DFT results

When Cr3Pb (space group #223) is calculated with MACE-MPA-0 (machine-learned potential), the incompressibility is 141 GPa.

We ran PET-OMat-S (machine-learned potential) on Mn3S2Se (space group #119) (remark: not the ground state) and found that its incompressibility is 51 GPa.